Within HSE06, Ag substituting for Cu (site 2 of 3) in TiCuAl [Amm2] (1 in 12) (remark: doubtful: it includes the strain energy of another functional's geometry) is found to have a substitution energy of 0.70 eV.
V(Au)⁰ in Sn3AuSb2 [No. 139] (periodic cell with 30 atoms) was studied in HSE06, where its density of states within about 0.4 eV of the Fermi level equals 0.428 states/eV per atom.
CoTiP (001) [No. 62] (film thickness 10.2 Å) was studied in PBEsol, where its surface energy equals 3.00 J/m².
PdCo9B4P2 [No. 1] (close dopant pair) was studied in HSE06, where its density of states within about 0.4 eV of the Fermi level equals 0.159 states/eV per atom, its spin polarisation near the Fermi level equals 25.24 %, its net spin moment of the cell equals 24.02 μB and its largest spin moment on one atom equals 1.728 μB.
TaTe2Se2 [No. 28] was studied in HSE06, where its calculated band gap equals 0.00 eV.
Nb(Ge) in chalcopyrite zinc germanium diarsenide (1 out of 10) was studied in PBEsol, where its substitution energy equals 1.18 eV.
CuGeP2 (110) [No. 122] (film thickness 3.7 Å) was studied in r2SCAN, where its surface energy equals 0.84 J/m².
SnBa2Te3 (001) [No. 15] (film thickness 9.0 Å) was studied in PBEsol, where its ionization potential equals 3.93 eV.
Within HSE06, GaCuOS (110) [No. 14] (film thickness 8.9 Å) is found to have a calculated band gap of 2.37 eV.
Within HSE06+D3, a two-dimensional structure of Sb2SSeTe [No. 8] (thickness of 2 layers) (remark: doubtful) is found to have an ionization potential of 5.69 eV.
Within LDA, Sb(Sn) in SnSrS3 [No. 148] (1 out of 6) (remark: doubtful: it includes the strain energy of another functional's geometry) is found to have a substitution energy of 1.02 eV.
CdCs2GeO4 [No. 82] was studied in HSE06, where its lattice constant a equals 6.179 Å, its lattice constant c equals 8.308 Å, its density equals 5.390 g/cm³, its mean distance to the nearest neighbour equals 2.144 Å and its mean distance from O to its nearest neighbour equals 1.764 Å.
Within EAM (force field), Ta6Al7 [R-3m] is found to have a bulk modulus of 126 GPa.
A neutral Fe vacancy (site 1 of 4) in Fe15Ni [Pm-3m] (32-atom cell, Ni-rich) was studied in PET-OMat-S (machine-learned potential), where its formation energy equals 2.03 eV.
PtRh2Ru (100) [No. 139] (film thickness 9.5 Å) was studied in r2SCAN+SOC, where its density of states within about 0.2 eV of the Fermi level equals 1.298 states/eV per atom.
AgAu2 (001) [No. 139] (film thickness 18.4 Å) was studied in optB86b-vdW, where its density of states within about 0.2 eV of the Fermi level equals 0.290 states/eV per atom.
The (100) surface of Cs3Rb2I5 [C2/m] (7.6 Å film) was studied in LDA, where its ionization potential equals 4.77 eV.
MoCrCN (11-20) [No. 156] (film thickness 7.0 Å) was studied in r2SCAN, where its work function equals 4.09 eV.
K2MgGeSe4 [I-42m] was studied in HSE06, where its formation energy equals -1.08 eV per atom.
ZnSr3Hg4O8 [No. 166] was studied in r2SCAN, where its formation energy equals -1.57 eV per atom.
Cu3V2O8 [P21/c] was studied in BLYP (remark: not the ground state; doubtful: the moment doesn't fit the electron count, so bands are partly filled on this k-mesh), where its largest spin moment on one atom equals 0.494 μB.
Bi2In2Ba2P (010) [No. 12] (film thickness 6.5 Å) was studied in HSE06 (remark: doubtful: it includes the strain energy of another functional's geometry), where its surface energy equals 0.55 J/m².
Al5P2Sb3 (100) [No. 119] (film thickness 4.2 Å) was studied in r2SCAN, where its electron affinity equals 3.68 eV.
Ni(Y)⁰ in ZnCuNiY [No. 160] (periodic cell with 32 atoms) was studied in r2SCAN, where its density of states within about 0.4 eV of the Fermi level equals 0.559 states/eV per atom.
Pb(Pt) in Pt2B [No. 194] (1 out of 16) was studied in HSE06, where its density of states within about 0.4 eV of the Fermi level equals 0.301 states/eV per atom.
Within PBEsol, VNbC [No. 12] is found to have a lowest optical phonon at the zone centre (negative if imaginary) of 169.2 cm⁻¹.
Within optB86b-vdW, I(Se) (site 2 of 5) in Zn3Cd3Se5Te [No. 156] (1 out of 15) (remark: doubtful: it includes the strain energy of another functional's geometry) is found to have a substitution energy of 0.80 eV.
Ni2Pt4Fe3 (100) [No. 12] (film thickness 7.8 Å) was studied in AM05, where its net magnetic moment equals 1.31 μB per atom.
Within HSE06, V(S)⁰ (site 1 of 6) in Hg3Cd4S6Se [No. 160] (periodic cell with 42 atoms) is found to have a calculated widest gap near the Fermi level of 0.769 eV and a calculated gap between filled and empty levels of 0.769 eV.
Within HSE06, Ni2Nb (10-10) [No. 194] (film thickness 12.3 Å) (remark: doubtful: it includes the strain energy of another functional's geometry) is found to have a surface energy of 2.27 J/m².
Within r2SCAN, Cl(Se) (site 2 of 3) in SnGeSeTe [No. 156] (1 out of 9) is found to have a lattice constant a of 4.249 Å, a lattice constant c of 21.46 Å, a mean distance from the doped site to its 6 nearest neighbours of 3.106 Å and a change in volume per atom of -0.419 %.
Pd4Sr2P3 (100) [No. 119] (film thickness 4.2 Å) was studied in HSE06 (remark: doubtful), where its work function equals 3.81 eV.